r2SCAN gives Ti3CSe3 (space group P21/m) a reflectivity at 450 nm of 37 %, a reflectivity at 550 nm of 37 %, a reflectivity at 633 nm of 38 % and a reflectivity at 650 nm of 38 %.

r2SCAN gives MoPdPt (space group Imm2) an elastic constant C11 of 452 GPa, an elastic constant C12 of 221 GPa, an elastic constant C13 of 124 GPa, an elastic constant C22 of 390 GPa, an elastic constant C23 of 207 GPa and an elastic constant C33 of 468 GPa.

r2SCAN predicts that NiRuCuSi (space group F-43m) has a nearest-neighbour bond length d(Ni–Si) of 2.47 Å and a nearest-neighbour bond length d(Ru–Cu) of 2.47 Å.

r2SCAN gives Sr2Au (space group Pnma) an unscreened Drude plasma energy of 2.31 eV, a lowest unscreened intraband plasma energy over electric-field directions of 1.97 eV, a lowest plasmon energy ħω_pl of 3.47 eV, a width of the transparent region above the plasmon frequency of 0.00 eV, a quasi-static Q_LSPR (−ε_1/ε_2) at 633 nm of 0.76 and a solar energy absorption of an opaque layer of 38 %.